Within LAK, In₂Al₃P₃As₂(11-20) (space group R3m) (8.1 Å thick film) (remark: doubtful: it includes the strain energy of another functional's geometry) is found to have a surface energy per unit area of 0.8 J/m^2.